With r²SCAN, we obtain for an O vacancy with added NH near the interface of HfO2/SiO2 on Si(001) (0.1 Å inside the amorphous SiO$_{2}$ layer from interface 1, the top (001) Si face) (remark: one site in one model; this method missed its lab check) a N-H bond distance, charge state 0 of 1.017 Å, a nitrogen–hydrogen harmonic stretching wavenumber, charge state 0 of 3493 1/cm, an anharmonic nitrogen-hydrogen stretching wavenumber, charge 0 of 3348 1/cm, a harmonic N-D stretch wavenumber at charge state 0 of 2553 1/cm and an anharmonic fundamental N–²H stretch wavenumber, charge state 0 of 2474 1/cm.
With PBEsol on r2SCAN geometries, we obtain for vacancy-mediated migration of chromium in SiTi [Pnma] (substituting for Ti, with an Ti vacancy partner, cell setting b < c < a) a magnetic moment of Cr at the transition state of 0.99 μ_B.
Calculations on Ca-Ti co-doped h-BN-like AlN (8.33% Ca, 8.33% Ti of cation sites), constrained to be planar (pinned to the wurtzite polymorph's (0001) surface mesh, biaxial in-plane strain of +3%, cation disorder from a single Al$_{40}$Ca$_{4}$Ti$_{4}$N$_{48}$ SQS) with r2SCAN+rVV10 yield an average Bader charge of Al of 2.52 e, an average Bader charge of Ca of 1.36 e, an average Bader charge of Ti of 2.06 e and an average Bader charge of N of -2.38 e.
Calculations on an O atom (bonded to 2 In and 1 Ga; 3.21 Å from the defect) at an O vacancy (charge 0; the missing O was bonded to 4 In; nearest metals In at 1.8 Å, In at 2.1 Å, In at 2.3 Å, In at 2.7 Å and Ga at 3.7 Å) in amorphous In-Ga oxide (In:Ga = 2:1) with r²SCAN (remark: not checked against measurements; a learned potential made the glass; with the core hole its sign may differ) yield an O 1s binding energy shift in the initial-state approximation, relative to the O mean in the pristine film of -0.10 eV and a change in the atom's initial-state O 1s binding energy on introducing the defect of 0.03 eV.
Calculations on the reaction HfHCp(NH)* → HfCp(NH)* + H* on Hf/N-terminated HfN(100) with harmonic transition-state theory on rev-vdW-DF2 (remark: this method missed its lab check on barriers) yield a log10 of the forward rate coefficient in s⁻¹ at 200 °C of 1.1, a log10 of the forward rate coefficient in s⁻¹ at 300 °C of 3.3, a log10 of the forward rate coefficient in s⁻¹ at 400 °C of 4.8 and a lg(k$_{rev}$/s⁻¹) at 300 °C, site-normalised, unit coverages of 9.3.
With ωB97X-D3(BJ), we obtain for gaseous Fe(CO)2(NO)2⁺ (doublet, cation of: dicarbonyldinitrosyliron) a C–Fe–N angle of 106 °.
With r2SCAN+rVV10, we obtain for the ligand transfer F* + AlH(CH3)2 → H* + AlF(CH3)2, which hands H to a top La atom (originally bonded to 9 F) on LaF$_{3}$(0001) slab (lateral cell area of 1.33 nm²) (remark: other bonds change too; the saddle may be that of another motion) a ZPE correction to the activation energy from the adsorbed state of 0.02 eV and a zero-point correction to the apparent activation barrier, measured from the separated reactants of 0.09 eV.
With HSE06 ΔSCF on r2SCAN+rVV10 geometries, we obtain for an F atom (in F3S; bonded to S; F-S 1.59 Å) of reacted SF4 (split into CH3F3S (with CH3 from the slab, with no bond to the surface) and F (on Si)) on α-cristobalite SiO$_{2}$(101) surface with 2.4 OSi(CH3)3 and 2.4 OH groups per nm² (0.61 nm⁻² coverage) (remark: its lab check passed, but had no case like this; one of several forms of this termination; other products may be lower) a F 1s binding energy (referenced to the vacuum level of the adsorbate-free surface, calibrated to one measured line) of 692.40 eV.